Simulation summary

r2SCAN+U predicts that Rb3CuHg2F9 (C2/m) has a sizes of spin moments (with spin-orbit coupling, Cu) of 0.79 μB.
r²SCAN predicts that YbZn2(PO4)2 (P-1) has a sizes of spin moments (with spin-orbit coupling, Yb) of 0.11 μB and a net spin moment (with spin-orbit coupling) of 0.11 μB per formula unit.
r2SCAN+rVV10 gives monoclinic CuPtS4 (#15) a sizes of spin moments (with spin-orbit coupling, Cu) of 0.18 μB.
r2SCAN+U predicts that monoclinic K3PuV2O8 (#12) has a sizes of spin moments (with spin-orbit coupling, Pu) of 4.20 μB and a net spin moment (with spin-orbit coupling) of 4.85 μB per formula unit.
r²SCAN predicts that monoclinic FeNi8Pt2 (#12) has a sizes of spin moments (with spin-orbit coupling, Fe) of 3.18 μB, a sizes of spin moments (with spin-orbit coupling, Ni) of 0.81 μB, a sizes of spin moments (with spin-orbit coupling, Pt) of 0.30 μB and a net spin moment (with spin-orbit coupling) of 9.61 μB per formula unit.
r2SCAN+rVV10 predicts that UTe2Br2 (P-1) has a sizes of spin moments (with spin-orbit coupling, U) of 2.02 μB.
r²SCAN predicts that L12 Co3Pt has a sizes of spin moments (with spin-orbit coupling, Co) of 2.12 μB, a sizes of spin moments (with spin-orbit coupling, Pt) of 0.36 μB and a net spin moment (with spin-orbit coupling) of 6.38 μB per formula unit.
r²SCAN gives cubic TaMn2 (#227) a sizes of spin moments (with spin-orbit coupling, Mn) of 2.26 μB.
r2SCAN+U+rVV10 predicts that monoclinic VIBr (#11) has a sizes of spin moments (with spin-orbit coupling, V) of 2.59 μB.
r²SCAN gives monoclinic Na3U2NpS6 (#12) a sizes of spin moments (with spin-orbit coupling, U) of 2.38 μB and a sizes of spin moments (with spin-orbit coupling, Np) of 3.54 μB.
r2SCAN+U gives Ag3UBr2Cl6 (C2/m) a sizes of spin moments (with spin-orbit coupling, U) of 1.05 μB and a net spin moment (with spin-orbit coupling) of 0.93 μB per formula unit.
r²SCAN predicts that tetragonal Ca2FeIr3Ga4 (#115) has a sizes of spin moments (with spin-orbit coupling, Fe) of 2.79 μB and a net spin moment (with spin-orbit coupling) of 2.38 μB per formula unit.
r²SCAN gives trigonal SrNpVO6 (#149) a sizes of spin moments (with spin-orbit coupling, Np) of 1.10 μB, a sizes of spin moments (with spin-orbit coupling, V) of 0.69 μB and a net spin moment (with spin-orbit coupling) of 1.92 μB per formula unit.
r²SCAN gives orthorhombic Gd2ReC2 (#62) a sizes of spin moments (with spin-orbit coupling, Gd) of 6.98 μB.
r²SCAN predicts that Zr6Mn2Au (Immm) has a sizes of spin moments (with spin-orbit coupling, Zr) of 0.31 μB and a net spin moment (with spin-orbit coupling) of 1.98 μB per formula unit.
r²SCAN predicts that Fe2HfAl (Fm-3m) has a sizes of spin moments (with spin-orbit coupling, Fe) of 2.21 μB.